Calculated properties

[r2SCAN+U] Mn2FeO3F (R-3m, no. 166): formation energy = -2.05 eV/atom
[DFT-r2SCAN] sodium niobate (NaNbO3) (Fd-3m, no. 227): magnetic moment = 0.00 μB/atom
[r2SCAN+U+rVV10] LaY4CoI8 (P4/m): formation energy = -1.23 eV/atom
[DFT-r2SCAN] Sr2CuGa2O7 (P-421m): density = 4.64 g/cm³, energy above competing phases = 160 meV/atom, cohesive energy = 4.72 eV/atom
[DFT-r2SCAN] Na2Be5P4 (P-4m2): magnetic moment = 0.00 μB/atom
[DFT-r2SCAN] YbAuBi (P6_3mc, no. 186): density = 12.36 g/cm³, energy above competing phases = -17 meV/atom, cohesive energy = 3.32 eV/atom, states at Fermi level = 0.25 per eV per atom
[DFT-r2SCAN] K2IrO4 (I4/mmm, no. 139): volume = 14.4 Å³/atom
[DFT-r2SCAN] Zn2Ni3RuO8 (R-3m, no. 166): density = 6.16 g/cm³, energy above competing phases = -14 meV/atom, cohesive energy = 4.59 eV/atom, states at Fermi level = 0.27 per eV per atom
[DFT-r2SCAN] BaPtGe2P (I4mm, no. 107): magnetic moment = 0.00 μB/atom
[DFT-PBE] Li3CoAl (P4mm, no. 99): largest atomic moment = 0.34 μB, magnetisation = 0.02 T, size of the spin polarisation at Fermi level = 0.0 %, lead of parallel spins over the best other order = 0.0 meV per magnetic atom
[DFT-PBE] LaOSe (I4/mmm): magnetic moment = 0.00 μB/atom
[r2SCAN+rVV10] LuWO4Cl (P-1, no. 2): volume = 16.5 Å³/atom